Computed values

[r2SCAN+SOC] YZnPb [P63/mmc]: electronic density of states near the Fermi level (within about 0.4 eV) = 0.172 states/eV per atom
[PBEsol] B7N5P2 [R3m], under biaxial strain of +0.75% in the (11-20) plane: electronic density of states near the Fermi level (within about 0.4 eV) = 0.073 states/eV per atom, elastic strain energy = 1.780 meV/atom, average in-plane normal stress (+ tensile, − compressive) = 5.338 GPa